First-principles data

Ru2MnMgC (P4/mmm) by r2SCAN => absorption of a small sphere in water (400 to 700 nm) 14 μm²/μm³, absorption of a small sphere in water (700 to 1350 nm) 5.3 μm²/μm³
TiSc2FeO6 (P1) by r2SCAN+U => gap slope with pressure -15.8 meV/GPa, calculated gap slope with log volume 2.82 eV, calculated least direct gap slope with log volume 2.68 eV, log moment slope with log volume 0.01, hydrostatic bulk modulus 179 GPa
Zn2Cu5Ni2 (Cm) by r2SCAN => states at the Fermi level per eV per atom of its element (Ni 3d) 0.61, states at the Fermi level per eV per atom of its element (Cu 3d) 0.10, states at the Fermi level per eV per atom of its element (Zn 3d) 0.011
GaZn3La4 (R-3m) by r2SCAN (remark: metallic, and in good metals electrons carry most of the heat) => bulk over shear modulus 1.91, longitudinal sound speed 3.63 km/s, transverse sound speed 2.02 km/s, mean sound speed 2.25 km/s, Debye temperature 224 K, minimum lattice thermal conductivity 0.48 W/(m K)
Pd2Sr3P3 (Cmcm) by r2SCAN => bulk modulus 68 GPa
ScMnAgBr6 (P-31c) by r2SCAN+U+rVV10 => volume 27.3 Å³/atom
La3Ga2Ge4 (C2/m) by r2SCAN => nearest neighbours (Ga–Ge) 2.53 Å, nearest neighbours (La–Ga) 3.09 Å, nearest neighbours (La–Ge) 3.12 Å
MnW3B4 (Pmm2) by r2SCAN => net moment 0.34 μB/atom